ordered RbI0.25Cl0.75 [I4/mmm, tetragonal] was studied in r2SCAN+rVV10, where its electron eff. mass (ab plane) equals 0.41 m_e and its conduction-band effective mass along c equals 0.42 m_e. LaAg2Zn4 [I4/mmm, tetragonal] was studied in r2SCAN, where its interband imaginary permittivity ε″ at 3 eV equals 9.4 and its interband imaginary permittivity ε″ at 5 eV equals 5.3.